Compound	Symmetry	System	Functional	Remark	Result
amorphous SiO2	-	Cu on Si's site, mean over sites, Fermi level at the valence band's top, against fcc Cu and Si	DFT (r2SCAN)	the same calculation in HSE06 failed its lab check; a learned potential made the glass	formation energy in charge state 0 10.24 eV; formation energy in charge state -1 11.90 eV; formation energy in charge state -2 16.27 eV
V₂Ru₅SiB₂	P4/mbm, no. 127	-	r2SCAN with spin–orbit coupling	-	MAE/V -0.030 MJ/m³; magnetocrystalline anisotropy (MCA) -0.011 meV per magnetic atom
RbIrPbH₆	P3m1, no. 156	-	DFT (r2SCAN)	-	Ir quadrupolar coupling magnitude 157 MHz; highest nuclear quadrupole resonance frequency of iridium 78.5 MHz; principal component of the electric field gradient at the lead site 6.33 ×10²¹ V/m²; electric field gradient asymmetry η at the lead nucleus 0.00
ScMnP	P6̄2m, no. 189	-	DFT (r2SCAN)	-	spin-wave stiffness constant D 464 meV Å²; micromagnetic exchange constant 12 pJ/m
SrAuBi	P6₃/mmc, no. 194	197Au Mössbauer resonance	r2SCAN+rVV10	-	Au quadrupole splitting 3.09 mm/s; principal component of the electric field gradient at the gold site 29.2 ×10²¹ V/m²; electric field gradient asymmetry η at the gold nucleus 0.00
Hf₃Mn₃Ge₂Si	P6̄2m, no. 189	-	r2SCAN with spin–orbit coupling	-	Ge orbital magnetic moment (spin quantization axis along a) -0.001 μB; Si orbital magnetic moment (spin quantization axis along a) -0.011 μB
LaNi₄Pd₈	I4/mmm, no. 139	-	r2SCAN with spin–orbit coupling	-	MAE/V 0.26 MJ/m³; magnetocrystalline anisotropy (MCA) 0.081 meV per magnetic atom; μ₀H_a 2.4 T; κ (magnetic hardness) 2.05; theoretical maximum energy product 16 kJ/m³
Ge/Si0.90625Sn0.09375 on Ge(001)	-	-	HSE06 with spin–orbit coupling	the electron barrier from the first layer into the second missed its lab check	VBM of the first layer relative to the second layer 0.484 eV; computed bandgap of the second layer 0.662 eV
K₆ZnF₁₂	R3̄, no. 148	-	hybrid DFT (HSE06)	-	maximum absolute local magnetic moment on F (atomic-sphere integration) 0.49 μB; maximum absolute local magnetic moment on Zn (atomic-sphere integration) 0.29 μB
K₂MgRh₂O₆	R3̄, no. 148	-	DFT (r2SCAN)	-	spin-wave stiffness constant D 138 meV Å²; micromagnetic exchange constant 0.75 pJ/m
InN	-	S at the N position (S_{N}), equilibrated with the crystal's decomposition phases	r2SCAN with HSE06 band edges	further charges may be stable; Its formation energy is below zero at every Fermi level, so either the crystal takes up this defect in bulk, or a competing phase that would limit it isn't listed	E_form at the VBM (q = +1) -0.98 eV; E_form at the VBM (q = 0) -0.31 eV
Zr₂CrIn	P4/mmm, no. 123	-	DFT (r2SCAN)	-	mean spins by Hirshfeld partitioning (Cr) 1.57 μB
Zr₂V₃Fe	R3̄m, no. 166	-	DFT (r2SCAN)	-	average spin moment m_s per V site including the moments it induces 0.66 μB; average spin moment m_s per Fe site including the moments it induces 1.74 μB
MgFeP₄O₁₂	C2/c, no. 15	300 K	r2SCAN+U	-	percent of heat-carrying phonon scattering due to four-phonon processes 19; coherence contribution to lattice thermal conductivity in percent 16
Fe₇Co	P2/m, no. 10	-	r2SCAN with spin–orbit coupling	-	MAE/V 0.20 MJ/m³; magnetocrystalline anisotropy (MCA) 0.014 meV per magnetic atom; μ₀H_a 0.20 T; κ (magnetic hardness) 0.20; theoretical maximum energy product 366 kJ/m³
kuznetsovite (Hg₃(AsO₄)Cl)	-	-	DFT (r2SCAN)	-	principal component of the electric field gradient at the mercury site -27.5 ×10²¹ V/m²; electric field gradient asymmetry η at the mercury nucleus 0.49; Hg quadrupolar coupling magnitude 257 MHz; highest nuclear quadrupole resonance frequency of mercury 133 MHz
Hf₂ZrIrAu₂Ga₃	Amm2, no. 38	-	DFT (r2SCAN)	-	principal component of the electric field gradient at the gold site -8.51 ×10²¹ V/m²; electric field gradient asymmetry η at the gold nucleus 0.19; Au quadrupolar coupling magnitude 113 MHz; highest nuclear quadrupole resonance frequency of gold 56.6 MHz
ordered Hg₀.₂₅Zn₀.₇₅Se	Pmn2₁, no. 31	native Zn interstitial (Znᵢ), at the chemical potential limit most favorable to the defect	r2SCAN+rVV10 with HSE06 band edges	further charges may be stable	E_form at the VBM (q = +2) 0.52 eV; E_form at the VBM (q = +1) 1.43 eV; E_form at the VBM (q = 0) 2.37 eV
InVO₄	Cmcm, no. 63	r2SCAN-optimized structure	G0W0 from r2SCAN, plus r2SCAN's shift by spin-orbit coupling	-	computed band-gap energy 5.18 eV
MnCoRuAl	F4̄3m, no. 216	-	r2SCAN with spin–orbit coupling	-	m_orb(Al) for M ∥ [110] -0.001 μB
LiInMo₃O₈	P3m1, no. 156	In on the Li site (In_{Li}), at the chemical potential limit most favorable to the defect	r2SCAN with HSE06 band edges	further charges may be stable	E_form at the VBM (q = +2) -1.36 eV
Y₁₂MgFe₆	Im3̄, no. 204	-	DFT (r2SCAN)	-	rigidity modulus 24.5 GPa; universal elastic anisotropy index 0.29
Ca₂Pd₃AuSi₄	P4̄m2, no. 115	197Au Mössbauer resonance	DFT (r2SCAN)	-	Au quadrupole splitting 0.06 mm/s; principal component of the electric field gradient at the gold site 0.53 ×10²¹ V/m²; electric field gradient asymmetry η at the gold nucleus 0.00
NbFeRhGa	F4̄3m, no. 216	-	r2SCAN with spin–orbit coupling	-	orbital moment of Fe for c-axis magnetisation 0.039 μB; orbital moment of Rh for c-axis magnetisation 0.016 μB; Fe orbital magnetic moment (spin quantization axis along a) 0.039 μB; Rh orbital magnetic moment (spin quantization axis along a) 0.006 μB